4H-SiC (P63mc), Al on Si's site next to a vacancy of C, 4H polytype, charge +1, on the C site with 4 Si at 1.89 Å and the Si site with 4 C at 1.88 to 1.89 Å
functional: r2SCAN
remark: such values missed their lab check
initial-state contribution to the C 1s XPS binding-energy shift from the pristine crystal, averaged over 3 atoms 2.4 Å from the defect centre: -0.12 eV
initial-state contribution to the C 1s XPS binding-energy shift from the pristine crystal, averaged over 6 atoms 3.2 Å from the defect centre: 0.70 eV
initial-state ΔE_B(C 1s), defective minus perfect crystal, for a single atom 4.0 Å from the defect centre (lower signed value of 2 site types there): 0.30 eV
initial-state C 1s core-level binding energy shift relative to the pristine crystal, averaged over 3 atoms at 4.0 Å from the defect center (higher value of 2 inequivalent site types at that distance): 0.70 eV

cubic C (Fd-3m), N(C)–N(C) center, in the q = 0 charge state
functional: r2SCAN
remark: such values missed their lab check
initial-state contribution to the C 1s XPS binding-energy shift from the pristine crystal, averaged over 6 atoms 2.0 Å from the defect centre: 0.67 eV
initial-state contribution to the C 1s XPS binding-energy shift from the pristine crystal, averaged over 2 atoms 2.6 Å from the defect centre: 0.11 eV
initial-state contribution to the C 1s XPS binding-energy shift from the pristine crystal, averaged over 6 atoms 3.2 Å from the defect centre: -0.21 eV